DFT results

Task: estimate the r2SCAN result for HfSnSiGeO7 (space group #1) (-2.4% uniaxial strain along [001]).
Answer: E(ε) − E(0) 2.397 meV atom⁻¹ and uniaxial normal stress (compression negative) -2.404 GPa